Calculated properties

## oxygen-vacancy–nitrogen complex near the amorphous SiO2/amorphous InGaZnO4 interface (model no. 2), 6.6 Å into the a-InGaZnO4 from interface 1
TASK results
remark: one site in one model; the glass itself may hold the carrier; the passivant doesn't stay bonded at the defect; the defect moves or rebonds away from this site; includes a wider rearrangement of the stack; an unsure charge correction; the same calculation in HSE06 missed its lab check
(+5/+4) charge transition level above the VBM of amorphous InGaZnO4: 0.02 eV